Computed values

GaN(0001), 3/4 OH- and 1/4 H2O-terminated at the surface Ga atoms, reaction O-H* + Ti(NMe2)4 → O-Ti(NMe2)3* + HNMe2 (first ligand exchange), 1.05 nm² supercell by ωB97M-V//r²SCAN+rVV10 (remark: not checked against measurements; includes a rearrangement after desorption; other bonds change too; the polar slab has an unscreened field) => desorption energy of the gaseous product -1.26 eV
bare ZrN(100), ordered monolayer of the thiol C8H18S (R-SH → RS* + ½ H2, R = octyl), 3.82 molecules per nm², 2 per cell by optB88-vdW on rev-vdW-DF2 geometries (remark: not checked against measurements; noisy by about 0.05 eV) => work function of the uncoated surface 2.70 eV
gas-phase reaction CH2CCHNH2 → CHCCHNH + H2 by transition-state theory on CCSD(T)//PBE0-D3(BJ) with Lindemann falloff (remark: the same calculation in ωB97M-V missed its lab check on main-group rates) => log10 of the rate constant in s⁻¹ (300 °C, in 100 Pa of N2) -14.2
near-interfacial O_i defect in an a-Al2O3/a-InGaZnO4 stack, 0.5 Å inward from interface 2 in amorphous InGaZnO4, bonded to 1 O + 1 Zn at q = +2 and to 1 Al + 2 In + 1 Zn at q = -2 by HSE06 (remark: one site in one model; a metastable level; the glass itself may hold the carrier; not converged with the cell's size; its depth differs with its charge; this method missed its lab check; includes rebonding) => mass-weighted displacement ΔQ between the charge states (0/-1) 21.9 amu^½ Å
additional C atom in a-MoN, in one cell, at the highest saddle of the easiest endless path, with nearby atoms Mo 1.91, N 1.95, Mo 2.07, Mo 2.22 Å away, without zero-point energy by RPBE on rescaled r²SCAN geometries (remark: not checked against measurements; the glass itself settled at a saddle, which makes this unsure; for H in metallic glasses such barriers are mostly above the measured ones; a learned potential made the glass) => activation energy of permeation (per atom, from diamond) 2.70 eV, activation energy of diffusion 2.75 eV
Al3 Ni2 in P-3m1, #164, vacancy-mediated migration of Ag, Al-site species + V_Al pair, chemical-potential range cut off by elemental precipitation or spontaneous vacancies, stability against other compounds not imposed by optB86b-vdW on r²SCAN geometries (remark: the same calculation in r2SCAN missed its lab check; an upper bound; diffusion in real samples may be far faster) => activation energy of diffusion with equilibrium vacancies (Ni-rich) 2.55 eV, activation energy of diffusion with equilibrium vacancies (Al-rich) 3.58 eV
β-Ga2O3 (C2/m) with As on 1.67% of the Ga sites (6.3×10²⁰ cm⁻³), periodic array of neutral dopants, site beside 6 O, at the undoped r2SCAN lattice, site symmetry m, no spin-orbit coupling by r²SCAN (remark: not checked against measurements; another form is close in energy, and other methods may prefer it) => shift on doping of the lowest level into which the valence band edge splits -0.120 eV, spectral weight of the lowest level into which the valence band edge splits 9 %, shift on doping of the second-lowest level into which the valence band edge splits -0.005 eV, spectral weight of the second-lowest level into which the valence band edge splits 88 %
magnesium aluminate spinel, Ti in an interstitial position by DD-RSH-CAM (remark: a lower state may be missing; this method missed its lab check on levels) => emission width at 300 K (hole capture at charge +2) 0.88 eV
the aqueous cleavage of the Si-N bond of SiF3-N(SiH3)2 (a cluster model of silicon nitride) by F⁻, 1 further explicit water, etchant at 1 mol/L, associative path by ωB97M-V/SMD//B3LYP-D4 (remark: this method missed its lab check; in ωB97M-V/SMD it lies below a neighboring minimum, so is no barrier from that side; with so few waters the separated reactants lie too high, so the etchant seems too reactive) => Gibbs energy of the first transition state relative to the separated reactants (Si-F forms, 25 °C) 29.8 kJ/mol
perfect crystal of C11b MoSi2, 0 K tensile loading normal to (112), laterally clamped and unsheared, slip excluded by the minimal cell, tension-positive convention by PBEsol => normal stress (at 0% strain) 0.2 GPa, normal stress (at 3% strain) 13.0 GPa, normal stress (at 6% strain) 22.7 GPa, normal stress (at 9% strain) 29.7 GPa, normal stress (at 12% strain) 34.3 GPa, normal stress (at 15% strain) 36.3 GPa
protolysis RuOF4 + (CH3)2NNH2 → RuO(CH3N(CH3)NH)F3 + HF (gas phase) by ωB97X-D3(BJ) => Ru-F distance (reacting bond in the first reactant) 1.83 Å, Ru-F Mayer bond order (reacting bond in the first reactant) 0.83, Hirshfeld charge on the Ru in the first reactant 1.00 e, H-N distance (reacting bond in the second reactant) 1.01 Å, H-N Mayer bond order (reacting bond in the second reactant) 0.99
a-In–Ga–Zn–O with cation ratio In:Ga:Zn = 1:2:1, nearest metal to an H on metal at an O vacancy holding one H (charge +1) by LAK ΔSCF on r²SCAN geometries (remark: not checked against measurements; a learned potential made the glass; without the cell's charged background, about 0.2 eV higher per unit of positive charge; some sites include a lasting rearrangement of the glass) => core-level Zn 2p binding-energy shift (relative to its element's mean in the defect-free film, lowest of 4 sites where that is Zn) -0.29 eV, core-level Zn 2p binding-energy shift (relative to its element's mean in the defect-free film, highest of 4 sites where that is Zn) 0.54 eV